Formula; Space group; System; Functional; Remark; Workfunction [eV]
Ni2GeSi; Pmc21; (010) surface, 11.5 Å film; DFT-PBE; -; 4.34
Au; -; (111) surface slab, t ≈ 13 Å, outermost Au atoms replaced with Ti; DFT-PBEsol; -; 3.81
Cl2 N2 Nb1 Sb1; R3m, no. 160; two-dimensional structure, 1L nanosheet; SCAN; doubtful; 6.43
Mn1 Rh1; Pm-3m, no. 221; (110) surface plane, 12.7 Å slab; PW91; -; 4.21
Nb1 Te4 W1; Pmn2_1, no. 31; two-dimensional structure, 2-layer; PBE+D3(BJ); -; 4.72
Ca1 O4 Zn3; Amm2, no. 38; (010) surface plane, 7.8 Å slab; WC; doubtful: the cell's symmetry or starting geometry may have kept it from a lower structure; 4.99
Ir1 La1 Si3; I4mm, no. 107; (100) surface plane, 8.6 Å slab; DFT-r2SCAN; -; 4.08
Ge1 Ni1; R-3m, no. 166; (11-20) surface plane, 7.0 Å slab; DFT-PBEsol; -; 4.68
ordered TaAs0.5P0.5; Imm2, no. 44; (010) surface plane, 6.8 Å slab; DFT-r2SCAN; -; 4.85
Co1 Ni1 Pd1; P3m1, no. 156; (11-20) surface plane, 6.5 Å slab; DFT-r2SCAN; -; 4.45
Li7 Sn2; Cmmm, no. 65; (100) surface plane, 9.7 Å slab; DFT-PBE; -; 2.44
ordered PdSi0.5Ge0.5; Pmc2_1, no. 26; (010) surface plane, 6.2 Å slab; DFT-PBEsol; doubtful; 4.34
CdIn; Cmmm; (010) surface, 4.7 Å film; DFT-PBEsol; -; 4.02
Hf1 O4 Sn1; -; (010) surface slab, film thickness ca. 10 Å, Miller indices {110} in the underlying tetragonal lattice, Se substitution at the outermost O positions; DFT-PBE; -; 4.32
Cd3 Nb1; -; (111) surface slab, t ≈ 12 Å, outermost Cd atoms replaced with Pb; DFT-r2SCAN; -; 3.87
Ge1 Ni1 Pd1 Si1; Pmm2, no. 25; (110) surface plane, 9.3 Å slab; DFT-PBEsol; -; 4.78
Cu3 Sn1; P6_3/mmc, no. 194; (0001) surface plane, 6.5 Å slab; DFT-PBE; -; 4.51
Al6 Ta1 Ti1; C2/m, no. 12; (010) surface plane, 5.7 Å slab; DFT-PBEsol; -; 4.44
Ag1 Cu1 In4; I422, no. 97; (100) surface plane, 10.3 Å slab; DFT-r2SCAN; -; 3.99
Ag1 Cl1; -; (001) surface slab, t ≈ 11 Å, outermost Ag atoms replaced with Au; DFT-PBEsol; doubtful; 5.32
ordered Hf0.5Ti0.5Si; P2_1/m, no. 11; (010) surface plane, 3.7 Å slab; DFT-PBEsol; -; 4.19
TiNiCu; I4mm; (110) surface, 6.5 Å film; DFT (LDA); -; 4.77
NbSe2; P63/mmc; sheet, 4 layers; rev-vdW-DF2; doubtful; 5.78
PtPdSi2; Pmc21; (010) surface, 6.0 Å film; DFT-PBEsol; -; 4.94